Computed values

RPBE//rev-vdW-DF2 gives Cu(C2H4)(a) → Cu(a) + C2H4(a) on the (111) face of copper (remark: this method puts whole depositions too far uphill) a reaction energy (each species adsorbed separately) of 0.86 eV. r2SCAN+rVV10//rev-vdW-DF2 gives the surface dissociation step AlHI* + * → AlH* + I* on Al/Rh-terminated RhAl(110) (remark: this method puts whole depositions too far uphill; a bond is so stretched that an adsorbate may be little more than its pieces) a reaction energy (each species adsorbed separately) of -0.05 eV.